DFT results

formula; case; theory; remark; result
Ti(NH₃)Br₂* → TiBr₂* + NH₃* on N/Ti-terminated TiN(100); -; RPBE//rev-vdW-DF2; this method puts whole depositions too far uphill; reaction energy (each species adsorbed separately) 0.14 eV
reaction RhO(Cp)* → RhO* + (Cp)* on Rh(111); -; rev-vdW-DF2; this method puts whole depositions too far uphill; reaction energy (each species adsorbed separately) 0.07 eV
CH₃CC* → CH₂CC* + H* on W(110); -; optB88-vdW//rev-vdW-DF2; not checked against measurements; reaction energy (each species adsorbed separately) 0.18 eV
H-covered Si(001)-2×1, strained by +1.5% in its plane; "reaction Sn (second layer) + Si (top layer) → Sn (top layer) + Si (second layer) (direct exchange between the top two layers; the two bonded atoms swap places directly, with no adatom or vacancy to help), 2.44 nm² supercell"; HSE06-D3(BJ)//r2SCAN+rVV10 with a ωB97M-V cluster correction; not checked against measurements; reaction energy 0.15 eV